DD-PBE0 on HSE06 geometries run on wurtzite GaN (No. 186), Mg_Ga-V_N pair, charge +1, spin 1/2, about Cs symmetry, nucleus: Ga with 3 N at 1.89 to 1.90 Å, with the most spin, mean of 2 alike (remark: this charge is never the stable one; the isotropic part lacks core polarization) finished: gallium-69 contact hyperfine constant = 93.8 MHz, b(⁶⁹Ga) (axial hf term, A∥ = a + 2b) = 31.9 MHz